Computed values

According to PBEsol+D3(BJ), the monoclinic Cs2PbSbH (010) surface [P2_1/m] (7.0 Å slab) (remark: doubtful: it includes the strain energy of another functional's geometry) has a surface energy of 0.44 J/m².
At the HSE06 hybrid DFT level, a neutral silver-on-palladium antisite defect (AgPd) in rhombohedral La3Pd2Ag [R-3c] (24-atom supercell) shows a density of states within about 0.4 eV of the Fermi level of 0.758 states/eV per atom.